[r2SCAN] amorphous InGaZnO4 of low density (5.24 g/cm³), O atom (bonded to 2 Ga and 2 Zn; 3.84 Å from the defect) at an O vacancy with one H 2.6 Å away (charge -1; as H on metal; the missing O was bonded to 2 In and 2 Zn; the metals nearest to the vacant site are In at 1.6 Å, In at 2.0 Å, Zn at 2.2 Å, Zn at 2.3 Å and Ga at 3.4 Å) (remark: not checked against measurements; a learned potential made the glass; metals trap two of the electrons, and in HSE06 such forms are almost never as stable as charge +1; without the cell's charged background, about 0.2 eV higher per unit of positive charge; with the core hole its sign may differ): initial-state O 1s binding-energy shift (relative to its element's mean in the defect-free film) = 0.31 eV, initial-state O 1s binding-energy shift (relative to the same atom without the defect) = -0.39 eV
[r2SCAN] gallium zinc oxide (amorphous, 1 Ga per 1 Zn), O atom (bonded to 2 Ga and 1 Zn; 3.54 Å from the defect) at interstitial H (charge +1; as a hydroxyl; nearest metals Ga at 2.4 Å, Ga at 2.5 Å, Ga at 2.6 Å, Zn at 2.9 Å and Zn at 3.1 Å) (remark: not checked against measurements; a learned potential made the glass; includes a lasting rearrangement of the glass; without the cell's charged background, about 0.2 eV higher per unit of positive charge; with the core hole its sign may differ): initial-state O 1s binding-energy shift (relative to its element's mean in the defect-free film) = -0.05 eV, initial-state O 1s binding-energy shift (relative to the same atom without the defect) = -0.04 eV
[r2SCAN] indium gallium oxide (amorphous, 1 In per 2 Ga), O atom (bonded to 2 In and 1 Ga; to 1 In and 2 Ga without the defect; 3.30 Å from the defect) at an O vacancy with one H 4.3 Å away (charge +1; as H on metal; the missing O was bonded to 1 In and 2 Ga; the metals nearest to the vacant site are Ga at 1.9 Å, In at 2.0 Å, Ga at 2.3 Å, In at 2.9 Å and Ga at 3.5 Å) (remark: not checked against measurements; a learned potential made the glass; without the cell's charged background, about 0.2 eV higher per unit of positive charge; with the core hole its sign may differ): initial-state O 1s binding-energy shift (relative to its element's mean in the defect-free film) = 0.21 eV, initial-state O 1s binding-energy shift (relative to the same atom without the defect) = 0.25 eV
[r2SCAN] amorphous In-Zn oxide (In:Zn = 5:1), O atom (of a hydroxyl; neighbours In at 2.23 Å (which has 6 O), In at 2.26 Å (5 O), In at 2.28 Å (5 O); H at 0.984 Å; 0.98 Å from the defect) at interstitial H (charge +1; as a hydroxyl; nearest metals In at 2.4 Å, In at 2.6 Å, Zn at 2.8 Å, In at 2.8 Å and In at 2.8 Å) (remark: not checked against measurements; a learned potential made the glass; without the cell's charged background, about 0.2 eV higher per unit of positive charge; with the core hole its sign may differ): initial-state O 1s binding-energy shift (relative to its element's mean in the defect-free film) = 1.27 eV, initial-state O 1s binding-energy shift (relative to the same atom without the defect) = 1.68 eV
[r2SCAN] amorphous In-Ga-Zn-O (In:Ga:Zn = 4:1:1), O atom (bonded to 3 In and 1 Zn; 3.31 Å from the defect) at an O vacancy (charge +2; the missing O was bonded to 2 In and 1 Ga; nearest metals In at 2.5 Å, Ga at 2.6 Å, In at 2.6 Å, In at 3.2 Å and In at 3.5 Å) (remark: not checked against measurements; a learned potential made the glass; without the cell's charged background, about 0.2 eV higher per unit of positive charge; with the core hole its sign may differ): initial-state O 1s binding-energy shift (relative to its element's mean in the defect-free film) = 0.11 eV, initial-state O 1s binding-energy shift (relative to the same atom without the defect) = -0.04 eV
[r2SCAN] indium gallium oxide (amorphous, 2 In per 1 Ga), O atom (neighbours Ga at 1.84 Å (which has 4 O), In at 2.12 Å (6 O), In at 2.15 Å (5 O); 3.04 Å from the defect) at interstitial H (charge -1; as H on metal; nearest metals In at 1.7 Å, In at 2.7 Å, In at 2.9 Å, In at 3.3 Å and In at 3.4 Å) (remark: not checked against measurements; a learned potential made the glass; usually not the lowest form at this charge; includes a lasting rearrangement of the glass; without the cell's charged background, about 0.2 eV higher per unit of positive charge; with the core hole its sign may differ): initial-state O 1s binding-energy shift (relative to its element's mean in the defect-free film) = -0.18 eV, initial-state O 1s binding-energy shift (relative to the same atom without the defect) = -0.44 eV
[r2SCAN] amorphous In-Ga-Zn-O (In:Ga:Zn = 10:1:1), O atom (bonded to 2 In and 1 Zn; 1.42 Å from the defect) at interstitial H (charge +1; as a hydroxyl; nearest metals In at 2.5 Å, In at 2.6 Å, In at 2.6 Å, In at 2.7 Å and In at 3.2 Å) (remark: not checked against measurements; a learned potential made the glass; without the cell's charged background, about 0.2 eV higher per unit of positive charge; with the core hole its sign may differ): initial-state O 1s binding-energy shift (relative to its element's mean in the defect-free film) = -0.07 eV, initial-state O 1s binding-energy shift (relative to the same atom without the defect) = 0.41 eV
[r2SCAN] indium gallium oxide (amorphous, 1 In per 5 Ga), O atom (bonded to 3 Ga; 2.70 Å from the defect) at an O vacancy holding one H (charge -1; as H on metal; the missing O was bonded to 1 In and 2 Ga; nearest metals Ga at 1.4 Å, Ga at 1.6 Å, In at 2.4 Å, Ga at 2.8 Å and Ga at 3.4 Å) (remark: not checked against measurements; a learned potential made the glass; metals trap two of the electrons, and in HSE06 such forms are almost never as stable as charge +1; without the cell's charged background, about 0.2 eV higher per unit of positive charge; with the core hole its sign may differ): initial-state O 1s binding-energy shift (relative to its element's mean in the defect-free film) = 0.12 eV, initial-state O 1s binding-energy shift (relative to the same atom without the defect) = -0.16 eV